| Crystal | Symmetry | System | Method | Remark | Result |
|---|---|---|---|---|---|
| t-Hf0.25Zr0.75O2:Al (P42/nmc) with 12.5% Al on the cation sublattice and 3.12% charge-compensating V_O on the O sublattice | - | zero stress, one Zr21Hf7Al4O62 special quasirandom structure (SQS) | HSE06 | the same calculation in r2SCAN+rVV10 missed its lab check; the tetragonal cell is distorted, and is tetragonal only on average | average low-frequency dielectric constant at constant strain 26.2; minimum principal static dielectric constant (clamped, constant strain) 21.2; median principal value of the static relative permittivity tensor, constant strain 27.3; largest principal low-frequency dielectric constant, clamped (fixed strain) 30.0 |
| SiO2 on Si0.5Ge0.5(001) with the in-plane lattice parameter of the Si0.5Ge0.5 fixed to that of Si | - | Si dangling bond (backed by two Si and one Ge, a model of the Pb1 centre) with added H near the interface, 1.0 Å from interface 1 on the Si0.5Ge0.5 side | HISS | one site in one model; shallow levels aren't counted; a lower structure may be missing | charge state stable throughout the band gap of Si0.5Ge0.5 0.00 e |
| (001) facet of monoclinic-phase HfO2, fluorinated to 7.6 bridging F per nm² | - | surface Hf atom (bonded to 5 O and 2 F, and to N of the adsorbate; 1.3 Å below the adsorbate-free surface's top heavy atom) beside intact adsorbed N2H4, at a coverage of 0.95/nm² | HSE06 ΔSCF on r²SCAN+rVV10 geometries | its lab check passed, but had no case like this; one of several forms of this termination; the surface is metastable, as it has a lower form; its calibration, in a metal, may not carry over; less sure for a transition metal in a compound | EB(Hf 4f7/2) (adsorbate-free surface E_vac = 0, calibrated to one experimental line) 23.00 eV |
| Si-I | - | Au_Si-Ge_Si, charge 0, spin 3/2, about C3v symmetry, nucleus: Si with 4 Si at 2.35 to 2.36 Å, 6.02 Å from the atom with the most spin, mean of 3 alike | HSE06 | the ground state is unsure; the isotropic part lacks core polarization | isotropic HFCC of ²⁹Si -6.98 MHz; ²⁹Si dipolar hyperfine coupling T (A∥ = a_iso + 2T) -1.47 MHz |
| ZnInGaO4 | R3m, no. 160 | Br_O, ordered cell, site: O (nearest neighbors 1 Ga, 3 Zn), charge state: +1, defect conc.: 1e20 cm^-3, carrier scattering excluded | HSE06 (partly with r²SCAN force constants) + T-matrix and Boltzmann transport | the same calculation in r2SCAN missed its lab check on dopants that give free carriers; the defect's scattering is probably a little low; the real, disordered material conducts heat much less well | mean phonon-defect scattering rate τ⁻¹ at a frequency of 0.5 THz 0.011 ns⁻¹; mean phonon-defect scattering rate τ⁻¹ at a frequency of 1 THz 0.27 ns⁻¹; mean phonon-defect scattering rate τ⁻¹ at a frequency of 1.5 THz 3.7 ns⁻¹; mean phonon-defect scattering rate τ⁻¹ at a frequency of 2 THz 96 ns⁻¹; mean phonon-defect scattering rate τ⁻¹ at a frequency of 3 THz 59 ns⁻¹; mean phonon-defect scattering rate τ⁻¹ at a frequency of 4 THz 83 ns⁻¹ |
| TaN | P-62m, no. 189 | C_i, another low site, C takes a site of N and pushes that atom out, C next to 5 Ta, host N displaced off the lattice sites, 0.02 Å from the nearest ideal N site, displaced host atom 3.9 Å away | r2SCAN | not checked against measurements; the lowest interstitial has a host atom off its site, which may take a high barrier to reach | ΔE vs. r2SCAN ground-state site (C coordinated by 5 Ta, off-site host N), excl. ZPE 0.04 eV |
| gas-phase ion-pair formation e⁻ + BCl2(iPr-amd) → BCl2⁻ + iPr-amd⁺ (rearranged) + e⁻ | - | iPr-amd: N,N'-diisopropylacetamidinato | PBE0-D3(BJ)//ωB97X-D3(BJ) | not checked against measurements | reaction threshold energy from thermochemistry at 0 K 9.73 eV |
| bare RuAl(110) | - | O atom (bonded to C, and to Ru of the surface; one of 2 alike) of intact adsorbed dicobalt hexacarbonyl tert-butylacetylene, coverage 1.00 per nm² | r²SCAN+rVV10 | partly dissociated, with a bond stretched by over 18%; at best metastable, as a reacted form is lower | r(O-C) 1.23 Å; adsorbate–surface O–Ru bond length 2.26 Å; height relative to the topmost heavy atom of the surface before adsorption 2.3 Å |
| RuO2 | P42/mnm | N migration by the interstitial mechanism, at rest N takes a site of O and pushes that atom out, at the highest saddle for diffusion in three dimensions, N next to 2 O and 2 Ru | r2SCAN | run without spin, though r2SCAN would give the crystal moments | partial charge on nitrogen from Bader analysis -0.23 e; Bader atomic volume of nitrogen 8.1 Å3 |
| SiO2 on GaN(1-100) | - | N atom (bonded to 1 Si at 1.78 Å and 3 Ga at 1.89 to 1.99 Å; 1.9 Å from the defect's centre; 0.9 Å into the GaN from the interface) at a Ga dangling bond (backed by three N) (charge +1; 1.0 Å into the GaN from the interface) in a stack | HSE06 ΔSCF | atoms' shifts narrowly missed their lab check; one small model of the interface | ΔBE (N 1s, same atom, with defect minus without) 1.12 eV |
| W(CH3)6 adsorbed on (112)-oriented, Si-terminated tetragonal WSi2 after prior adsorption of 7.2 H atoms/nm² | - | in-plane cell area 1.24 nm² | rev-vdW-DF2 | this method missed its lab check on clean surfaces | E_ads (negative if bound) -0.68 eV; ΔΔE_ads vs. clean surface (positive = weaker binding) -0.09 eV |
| wurtzite AlN with Y on 33.3% of the cation sites | - | (0001) film at -2% biaxial strain, one quasi-random Al32Y16N48 cell, uniform polarization reversal through the layered hexagonal structure | r²SCAN+rVV10 | - | volume per cation site (TS) 24.17 Å3; saddle-point c/a ratio 1.584; calculated band gap (at the transition state) 2.49 eV |
| sinoite (Si2N2O) | - | F_O-P_Si, ground-state configuration in each charge state | DD-r²SCAN | not checked against measurements | minimum principal component of the elastic dipole tensor for q = 0 (positive = expansive) 3.9 eV; P2 (q = 0), elastic dipole tensor eigenvalue with P1 ≤ P2 ≤ P3 (positive for expansion) 7.2 eV; maximum eigenvalue of the elastic dipole tensor Pij for q = 0 (positive = expansive) 11.8 eV |
| gas-phase dissociation Mn(iPr-amd)2 → Mn(iPr-amd) + iPr-amd | - | iPr-amd: N,N'-diisopropylacetamidinato | r²SCAN-D4//ωB97X-D3(BJ) | not checked against measurements | D_0 3.87 eV |
| V_N–H pair near the Si3N4/Al0.25Ga0.75N heterointerface on the polar faces | - | 1.2 Å deep in a-Si3N4 beyond interface no. 1 (metal-polar Al0.25Ga0.75N(0001)) | HSE06 | one site in one model | net magnetic moment (spin only) in charge state +1 1 Bohr magnetons; d(H–Si), shortest bond of the H atom, q = +1 1.516 Å; partial charge of the hydrogen atom from intrinsic atomic orbitals, charge state +1 -0.16 e; largest atomic Hirshfeld spin population, on Si, charge state +1 0.33 Bohr magnetons |
| InAl3As4 | P-43m, no. 215 | Hf_Al, ordered phase of the alloy | DD-RSH-CAM | - | d_min(Hf–As), q = +1 2.61 Å; distance of the Hf atom from the lattice site, charge +1 0.02 Å; d_min(Hf–As), q = 0 2.61 Å; distance of the Hf atom from the lattice site, charge 0 0.02 Å |